Simulation summary

According to HSE06 hybrid DFT, C on Si's site next to a vacancy of Si in zinc-blende SiGe (F-43m) (an ordered alloy, charge +1, spin 1/2, about Cs symmetry, nucleus: Ge with 3 Si at 2.40 to 2.43 Å, 4.16 Å from the atom with the most spin) (remark: sensitive to the k-mesh) has a net spin within the atom's Voronoi cell of 0.197 electrons, a l = 0 projected spin population in the atom's PAW sphere of 0.022 electrons and a p-projected spin magnetization within the atom's PAW sphere of 0.090 electrons.
According to optB88-vdW//r2SCAN+rVV10, HfCl4 adsorbed on a full inhibitor layer of aniline (bound by aniline + OH* → C6H6N* + H2O; 2.3 per nm²), less one molecule per cell, on hydroxylated m-ZrO2(-111) surface (4.5 bridging OH/nm²) (1.33 nm² cell) (remark: not checked against measurements; includes a rearrangement of the surface) has an adsorption energy for molecular (undissociated) adsorption, negative if favorable of -2.69 eV.
According to r2SCAN meta-GGA, an O atom (bonded to 4 In at 2.15 to 2.22 Å) (the highest in coupling of 3 such) in amorphous multicomponent oxide with In, Ga and Zn cations in a mole ratio of 5:1:3 (defect-free, quenched sample 1) (remark: such values missed their lab check; a learned potential made the glass) has a nuclear quadrupole coupling constant C_Q of ¹⁷O of 2.63 MHz and an EFG asymmetry parameter η of 0.70.
At the B3LYP-D4/C-PCM level, TS2 of the aqueous YCl2(H2O)-OY(OH)2(H2O) + F⁻ reaction (Y–O cleavage, cluster model of Y2O3) (3 further explicit waters, etchant at 1 mol/L, a path on which the metal first binds the new group; at this point: Y-O breaks) shows an Y(central)–O(leaving) bond length of 3.360 Å and an imaginary-mode frequency νi (magnitude) of 88 1/cm.
According to DFT-LDA, wurtzite-type Al0.75Sc0.25N with yttrium substituted on 16.7% of the cation sites ((0001) film at -2% biaxial strain, one quasi-random Al28Sc12Y8N48 cell, single domain) (remark: not checked against measurements) has an elastic stiffness constant C11 of 268 GPa, an elastic stiffness constant C12 of 157 GPa, an elastic stiffness constant C13 of 138 GPa, an elastic stiffness constant C33 of 212 GPa and an elastic stiffness constant C44 of 73 GPa.
According to B2GP-PLYP-D3(BJ)//ωB97X-D3(BJ), the gas-phase electron-impact dissociative ionization GeF3(NH2) + e⁻ → F⁺ + GeF2(NH2) + 2e⁻ (remark: not checked against measurements) has a thermochemical onset at 0 K of 22.73 eV.
At the PBE0-D3(BJ)//ωB97X-D3(BJ) level, the product complex of the gas-phase protolysis Ir(Me-amd)(CO)2 + N2H4 → Ir(NH2NH)(CO)2 + HMe-amd (singlet; HMe-amd: N,N'-dimethylacetamidine, Me-amd: N,N'-dimethylacetamidinate) (remark: not checked against measurements) shows an enthalpy at 298 K with respect to the infinitely separated reactants of -25.7 kJ mol⁻¹.
According to r2SCAN meta-GGA, an O atom (bonded to 1 In and 2 Ga; 3.58 Å from the defect) at interstitial H (charge +1; as a hydroxyl; nearest metals In at 2.7 Å, In at 2.7 Å, Ga at 2.8 Å, In at 2.8 Å and In at 2.9 Å) in amorphous In-Ga oxide (In:Ga = 1:1) (remark: not checked against measurements; a learned potential made the glass; includes a lasting rearrangement of the glass; without the cell's charged background, about 0.2 eV higher per unit of positive charge; with the core hole its sign may differ) has a ΔEB(O 1s, initial state) with respect to the pristine-film O average of 0.05 eV and an initial-state contribution to the O 1s binding energy shift, referenced to the same atom with no defect present of 0.03 eV.
According to r2SCAN ΔSCF on HSE06 geometries, an O atom (bonded to 3 Hf at 2.05 to 2.14 Å; 3.8 Å from the defect's centre; 4.1 Å into the amorphous HfO2 from the interface) at interstitial H (charge -1; 4.2 Å into the amorphous HfO2 from the interface) in a stack of non-crystalline HfO2 layer over a non-crystalline Al2O3 underlayer (remark: atoms' shifts narrowly missed their lab check; one small model of the interface; includes a wider rearrangement of the stack) has an O 1s core-level shift (CLS) referenced to the same atom in the defect-free cell of -0.01 eV.
According to r2SCAN meta-GGA, In at the Cu/TiN coincidence phase boundary with (111) planes facing each other and Ti-terminated TiN (one solute atom per 0.66 nm², matched at 4:3 surface cells, rotated by 30°, TiN strained by -2.4% and -2.4%) (remark: this method missed its lab check; an idealized interface, with no sites tried inside the TiN; the conductor would break within itself first) has a Rice-Wang strengthening energy per solute atom (positive = strengthening, negative = embrittling), solute remaining on the Cu surface of -1.09 eV and a ΔW_sep per unit area, solute staying with the Cu slab on separation of -0.26 J m-2.
According to r2SCAN+rVV10, an isolated slab with 8 metal-atom layers built from bulk P21/c HfO2 in the (110) orientation (with 3 HCl taken up on each face per 38 Å² cell) (remark: not checked against measurements; some molecules are loosely bound and turn easily; sensitive to the arrangement of H) has an average cation–OH bond length for OH coordinated to 3 cations on the lower-vacuum-level face of 2.21 Å, an average partial charge (Bader) on OH attached to 3 cations on the face where the vacuum level is lower of -0.68 e and a mean Bader charge of H2O bound to no cations (at the face with the lower vacuum level) of 0.04 e.
At the HSE06 hybrid DFT level, a vacancy of As next to interstitial H in zinc-blende AlAs (F-43m) (in its lowest form at each charge) (remark: not checked against measurements) shows a (0/−1) level relative to the valence band maximum of 1.84 eV, a rate of change with pressure of ET − EV for the (0/-1) level of -3 meV/GPa and a d(EC − ET)/dp, 0/-1 level of -18 meV/GPa.
At the PBE0-D3(BJ)//ωB97X-D3(BJ) level, the gas-phase dissociative electron attachment e⁻ + TiCp(OMe)2 → TiCp(OMe) + OCH3⁻ (remark: not checked against measurements) shows a thermochemical onset at 0 K of 2.87 eV.
According to r2SCAN with HSE06 band edges, phosphorus at the silicon position in tetragonal hafnium silicate (I41/amd) (remark: a further charge may be stable; this method missed its lab check) has a max. stable charge state q of 1 e and a q_min (lowest stable charge state) of -1 e.
At the transition-state theory on rev-vdW-DF2//r2SCAN+rVV10 level, bis(cyclopentadienyl)ruthenium adsorbed on a full inhibitor layer of acetic acid (bound by AcOH → C2H3O2* + ½ H2; 5.6 per nm²), less one molecule per cell, on clean TiN (100) facet (1.78 nm² cell, gas at 10 Pa) (remark: not checked against measurements; with estimated vibrations) shows a log10 of the equilibrium fractional coverage by the intact molecule at 250 °C, ignoring reactions of -4.4.
According to r2SCAN+rVV10//rev-vdW-DF2, NH2(ad) + O(ad) → NH(ad) + OH(ad) on RhSi(011) (MnP prototype, Si termination, b < a < c) (remark: not checked against measurements) has a ΔE_rxn (species adsorbed separately) of 0.16 eV.